Computed values

1. amorphous SiO2 bearing 4.1 silicon-bound CH3 groups per square nanometer, F atom (in C5H2F6O2; bonded to C; one of 6 alike) of reacted hexafluoroacetylacetone (enol) (turned into C6H5F6O2 (with CH3 from the slab, on Si)), θ = 0.69 nm⁻²: PBEsol ΔSCF on r²SCAN+rVV10 geometries (remark: its lab check passed, but had no case like this; one small patch, and a learned potential made the glass; other products may be lower) F 1s XPS binding energy referred to the vacuum level of the surface before adsorption and calibrated to a single measured peak 693.06 eV
2. amorphous HfO2 bearing 6.7 OH groups per square nanometer, F atom (bonded to Si; accepting an H bond from O; one of 2 alike) of intact adsorbed SiF4, θ = 0.84 nm⁻²: r²SCAN ΔSCF on r²SCAN+rVV10 geometries (remark: its lab check passed, but had no case like this; one small patch, and a learned potential made the glass) F 1s XPS binding energy referred to the vacuum level of the surface before adsorption and calibrated to a single measured peak 689.92 eV
3. amorphous Al2O3 bearing 7.2 fluorine atoms per square nanometer, surface F atom (bonded to 2 Al; 2.4 Å below the adsorbate-free surface's top heavy atom) beside reacted BCl3 (split into BCl2 (on O) and Cl (on Al)), θ = 0.90 nm⁻²: r²SCAN ΔSCF on r²SCAN+rVV10 geometries (remark: its lab check passed, but had no case like this; one small patch, and a learned potential made the glass; the surface is metastable, as it has a lower form; other products may be lower) F 1s XPS binding energy referred to the vacuum level of the surface before adsorption and calibrated to a single measured peak 693.03 eV